PBEsol ΔSCF on r2SCAN+rVV10 geometries gives an Ir atom (bonded to 6 O) of intact adsorbed Ir(acac)3 on bare Ir(111) (coverage 0.63 per nm²) (remark: its lab check passed, but had no case like this; less sure for a transition metal in a compound) a core-level Ir 4f7/2 binding energy (from the Fermi level, calibrated to one measured line) of 61.59 eV and a core-level Ir 4f7/2 binding-energy shift (relative to the substrate's own line) of 0.78 eV.